Simulation summary

At the DFT-r2SCAN level, Cs3Ca2CdF9 in P-3m1, no. 164 shows a r2SCAN gap without the coupling of 6.51 eV.
At the DFT-r2SCAN level, Ag3Au3In2 in Pmmm, no. 47 shows a reflectance (450 nm) of 73 %, a reflectance (550 nm) of 79 %, a reflectance (633 nm) of 81 % and a reflectance (650 nm) of 81 %.